AgIn(100) surface (Pnma, no. 62); RPBE; E$_{vac}$ − E$_{F}$ 3.88 eV
ordered Hf$_{0.8}$Zr$_{0.2}$N(100) surface (I4/m, no. 87); PBEsol; E$_{vac}$ − E$_{F}$ 2.55 eV
Ti$_{2}$CdN(10$\bar{1}$0) surface (P6$_{3}$/mmc, no. 194); r2SCAN; E$_{vac}$ − E$_{F}$ 3.98 eV
Sc$_{6}$N$_{5}$(021) surface (C2/m, no. 12); LDA; E$_{vac}$ − E$_{F}$ 2.87 eV
La$_{2}$Ni(20$\bar{1}$) surface (C2/m, no. 12); r2SCAN; E$_{vac}$ − E$_{F}$ 3.00 eV
ordered AuIn$_{0.5}$Al$_{0.5}$(012) surface (P2$_{1}$/m, no. 11); r2SCAN; E$_{vac}$ − E$_{F}$ 4.37 eV
perovskite CaNbO$_{3}$(100) surface; r2SCAN; E$_{vac}$ − E$_{F}$ 2.91 eV
VSe$_{5}$(010) surface (Cmcm, no. 63); r²SCAN+rVV10; E$_{vac}$ − E$_{F}$ 4.54 eV
Fe3NiSi (P213), (110) surface; r2SCAN; E$_{vac}$ − E$_{F}$ 4.58 eV
Mo2N (I41/amd), (100) surface; r²SCAN+rVV10; E$_{vac}$ − E$_{F}$ 4.06 eV; vs experimental value: Mo2N (phase not stated): work function = 5.33 eV
MoPd$_{4}$(0001) surface (R$\bar{3}$m, no. 166); r2SCAN; E$_{vac}$ − E$_{F}$ 5.37 eV
CaHf$_{3}$N$_{4}$(10$\bar{1}$0) surface (P6$_{3}$/mmc, no. 194); r2SCAN; E$_{vac}$ − E$_{F}$ 2.59 eV